* N dangling bond (backed by three Ga) near the interface of Al2O3 on GaN(0001), 1.1 Å into the GaN from interface 2, the N face, (000-1), of GaN against Al2O3, total charge +1, reaction: among the atoms of N-H + H on an anion, a step that breaks N-H and O-H and forms N-H, Al-O and O-H: hybrid DFT (HSE06) (remark: one path at one site in one model; a more direct path may be much lower; not checked against measurements) relative TS energy (reference: neutral dangling bond alone + H2 gas + hole at Ev of GaN) -3.05 eV
* bare Mo(110), C atom (bonded to H and 2 C, and to Mo of the surface; C-C 1.43 to 1.45 Å, C-surface Mo 2.20 Å; one of 2 alike) of intact adsorbed pyridine, coverage 0.89 per nm²: PBEsol ΔSCF on r²SCAN+rVV10 geometries (remark: its lab check passed, but had no case like this) C 1s core-electron binding energy (CEBE) from EF on a scale anchored to one measured line 284.09 eV